Simulation summary

| Crystal | System | Functional | Remark | Result |
|---|---|---|---|---|
| AlHBr(a) → AlBr(a) + H(a) on the Mo(110) facet | - | harmonic transition-state theory on rev-vdW-DF2 | this method missed its lab check on barriers | log10(k_rev/s⁻¹) at 300 °C, per site at unit coverages 10.4 |
| step Al(CH3)(ad) + H(ad) → Al(ad) + CH4(ad) on the Al termination of Al3Ta(110) | - | harmonic transition-state theory on rev-vdW-DF2 | this method missed its lab check on barriers | log10(k_rev/s⁻¹) at 300 °C, per site at unit coverages -5.4 |
| Rh(111) surface reaction step Al(CH3)3Cl(s) + RhCl2(s) → Al(CH3)2Cl(s) + Rh(CH3)Cl2(s), with (s) denoting an adsorbed surface species | - | harmonic transition-state theory on rev-vdW-DF2 | this method missed its lab check on barriers; only an estimate, as no saddle converged; further bonds break past the saddle | log10(k_rev/s⁻¹) at 300 °C, per site at unit coverages 1.3 |
| elementary step SiCl3OH* → SiCl2OH* + Cl* on Si-terminated MoSi2(10-11) (hexagonal phase) | - | harmonic transition-state theory on RPBE//rev-vdW-DF2 | - | log10(k_rev/s⁻¹) at 300 °C, per site at unit coverages -0.3; base-10 logarithm of the reactive sticking coefficient at 300 °C -16.1 |
| CH2C(CH)CH2(a) → CH2C(C)CH2(a) + H(a) on the Ru(10-15) facet | - | harmonic transition-state theory on rev-vdW-DF2 | this method missed its lab check on barriers | log10(k_rev/s⁻¹) at 300 °C, per site at unit coverages 5.9 |
| reaction CH2CHC(O)CHCHCHC* + O* → CH2CHC(O)CHCCHC* + OH* on the Ni(111) surface | - | harmonic transition-state theory on optB88-vdW//rev-vdW-DF2 | the same calculation in rev-vdW-DF2 missed its lab check on barriers | log10(k_rev/s⁻¹) at 300 °C, per site at unit coverages 4.0 |
| *SiH3I → *SiH2I + *H on NbSi2(10-12) (Si-terminated) | - | harmonic transition-state theory on rev-vdW-DF2 | this method missed its lab check on barriers; a bond is so stretched that an adsorbate may be little more than its pieces; it probably has a faster way to split; the saddle is mainly another motion than the bond's breaking | log10(k_rev/s⁻¹) at 300 °C, per site at unit coverages 0.3 |
| reaction Al(CH3CH(CH2)CH3)2(Cp)* → Al(CH3CH(CH2)CH3)(Cp)* + CH3CH(CH2)CH3* on Al-terminated θ-CuAl2(001) | - | harmonic transition-state theory on r²SCAN+rVV10//rev-vdW-DF2 | the same calculation in rev-vdW-DF2 missed its lab check on barriers; a bond is so stretched that an adsorbate may be little more than its pieces | log10(k_rev/s⁻¹) at 300 °C, per site at unit coverages 6.9 |
| BC(a) → B(a) + C(a) step on the CoSi2(111) slab terminated by Si | - | harmonic transition-state theory on RPBE//rev-vdW-DF2 | the surface itself rearranges | log10(k_rev/s⁻¹) at 300 °C, per site at unit coverages 8.6 |
| the reaction SiCl2I2* → SiCl2I* + I* on Si-terminated TaSi2(10-12) | - | harmonic transition-state theory on RPBE//rev-vdW-DF2 | the surface itself rearranges | log10(k_rev/s⁻¹) at 300 °C, per site at unit coverages 0.9 |
| Al(CH3)Br(a) → Al(CH3)(a) + Br(a) on the W(110) facet | - | harmonic transition-state theory on RPBE//rev-vdW-DF2 | - | log10(k_rev/s⁻¹) at 300 °C, per site at unit coverages 8.6 |
| surface reaction NH3(ads) + F(ads) → NH2(ads) + HF(ads) on Al/Co-terminated CoAl(110) | - | harmonic transition-state theory on r²SCAN+rVV10//rev-vdW-DF2 | the same calculation in rev-vdW-DF2 missed its lab check on barriers; the slab's lower magnetic state isn't used | log10(k_rev/s⁻¹) at 300 °C, per site at unit coverages 10.1 |
| *SiHCl3 → *SiCl3 + *H on Mo5Si3(110) (Si-terminated) | - | harmonic transition-state theory on RPBE//rev-vdW-DF2 | the saddle is mainly another motion than the bond's breaking | log10(k_rev/s⁻¹) at 300 °C, per site at unit coverages 3.5; base-10 logarithm of the reactive sticking coefficient at 300 °C -8.9 |
| the reaction AlH(acac)* → Al(acac)* + H* on Co(0001) | acac: acetylacetonate | harmonic transition-state theory on RPBE//rev-vdW-DF2 | - | log10(k_rev/s⁻¹) at 300 °C, per site at unit coverages 12.1 |
| Ti(CH3)Cl2(ads) + AlH3Cl(ads) → TiH(CH3)Cl2(ads) + AlH2Cl(ads) on Al-terminated γ-TiAl(110) | - | harmonic transition-state theory on RPBE//rev-vdW-DF2 | a bond is so stretched that an adsorbate may be little more than its pieces; no saddle, as the path falls straight to the products | log10(k_rev/s⁻¹) at 300 °C, per site at unit coverages 9.6 |
| reaction Ir(Me-amd)* + H* → Ir* + HMe-amd* on Si-terminated IrSi(011) (axes b < a < c) | HMe-amd: N,N'-dimethylacetamidine, Me-amd: N,N'-dimethylacetamidinate | harmonic transition-state theory on optB88-vdW//rev-vdW-DF2 | the same calculation in rev-vdW-DF2 missed its lab check on barriers; the saddle is only one stage's, and another may be higher; DFT didn't follow the whole path | log10(k_rev/s⁻¹) at 300 °C, per site at unit coverages 8.9 |
| reaction TiBr4* + SiCl3* → TiBr3* + SiBrCl3* on Si-terminated C49-TiSi2(021) (axes a < c < b) | - | harmonic transition-state theory on RPBE//rev-vdW-DF2 | the surface itself rearranges; the path may rise further; only an estimate, as no saddle converged; further bonds break past the saddle | log10(k_rev/s⁻¹) at 300 °C, per site at unit coverages 13.1 |
| CH2CH* → CH2C* + H* on the Si-terminated tetragonal WSi2(112) surface | - | harmonic transition-state theory on r²SCAN+rVV10//rev-vdW-DF2 | the same calculation in rev-vdW-DF2 missed its lab check on barriers; the surface itself rearranges; the barrier may be too low, as DFT didn't follow the whole path | log10(k_rev/s⁻¹) at 300 °C, per site at unit coverages 2.2 |
| CH2CH* ⟶ CH2C* + H* at the Si-terminated (011) facet of PtSi (lattice constants b < a < c) | - | harmonic transition-state theory on optB88-vdW//rev-vdW-DF2 | the same calculation in rev-vdW-DF2 missed its lab check on barriers; the surface itself rearranges | log10(k_rev/s⁻¹) at 300 °C, per site at unit coverages 3.0 |
| the reaction RuO2* → RuO* + O* on Ru/Si-terminated CsCl-type RuSi(110) | - | harmonic transition-state theory on r²SCAN+rVV10//rev-vdW-DF2 | the same calculation in rev-vdW-DF2 missed its lab check on barriers; the barrier may be too low, as DFT didn't follow the whole path; the barrier may be far too high, as the path may not begin at the reactant's lowest pose | log10(k_rev/s⁻¹) at 300 °C, per site at unit coverages 6.0; base-10 logarithm of the reactive sticking coefficient at 300 °C 0.0 |
| SiHCl3(a) → SiHCl2(a) + Cl(a) on the Cu(111) facet | - | harmonic transition-state theory on RPBE//rev-vdW-DF2 | - | log10(k_rev/s⁻¹) at 300 °C, per site at unit coverages 1.4; base-10 logarithm of the reactive sticking coefficient at 300 °C -16.6 |
| reaction Ir(EtCp)(cod)* → Ir(cyclo[C(CHCH3)CHCHCHCH])(cod)* + H* on Ir(111) | cod: 1,5-cyclooctadiene | harmonic transition-state theory on RPBE//rev-vdW-DF2 | - | log10(k_rev/s⁻¹) at 300 °C, per site at unit coverages -5.6; base-10 logarithm of the reactive sticking coefficient at 300 °C -16.3 |
| Al(CH3)3Cl* + RuCl3* → Al(CH3)2Cl* + Ru(CH3)Cl3* on RuAl(100) (Al termination) | - | harmonic transition-state theory on RPBE//rev-vdW-DF2 | close to its periodic image, so may depend on the cell's size; the barrier may be far too high, as the path may not begin at the reactant's lowest pose; only an estimate, as no saddle converged | log10(k_rev/s⁻¹) at 300 °C, per site at unit coverages -4.6 |
| reaction P2* → 2 P* on Si-terminated Mo3Si(110) | - | harmonic transition-state theory on rev-vdW-DF2 | this method missed its lab check on barriers | log10(k_rev/s⁻¹) at 300 °C, per site at unit coverages 7.9 |
| the reaction Al(C2H5)3* + IrF6* → Al(C2H5)3F* + IrF5* on Al/Ir-terminated IrAl(110) | - | harmonic transition-state theory on optB88-vdW//rev-vdW-DF2 | the same calculation in rev-vdW-DF2 missed its lab check on barriers; a bond is so stretched that an adsorbate may be little more than its pieces; the barrier may be far too high, as the path may not begin at the reactant's lowest pose; only an estimate, as no saddle converged | log10(k_rev/s⁻¹) at 300 °C, per site at unit coverages -16.7 |
| reaction TiCl4* + Si* → TiCl3* + SiCl* on Si-terminated TiSi(210) (axes b < c < a) | - | harmonic transition-state theory on rev-vdW-DF2 | this method missed its lab check on barriers | log10(k_rev/s⁻¹) at 300 °C, per site at unit coverages 5.7 |
| reaction PH* → H* + P* on Mo/N-terminated β-Mo2N(001) | - | harmonic transition-state theory on r²SCAN+rVV10//rev-vdW-DF2 | the same calculation in rev-vdW-DF2 missed its lab check on barriers; the saddle is mainly another motion than the bond's breaking | log10(k_rev/s⁻¹) at 300 °C, per site at unit coverages 5.2 |
| the reaction AlH(CH3)2* → Al(CH3)2* + H* on Al/Ni-terminated NiAl(110) precovered with 8.5 CO per nm² | 0.94 nm² cell | harmonic transition-state theory on r²SCAN+rVV10//rev-vdW-DF2 | the same calculation in rev-vdW-DF2 missed its lab check on clean surfaces' barriers; the products may have a lower form, or attract | log10(k_rev/s⁻¹) at 300 °C, per site at unit coverages 7.7 |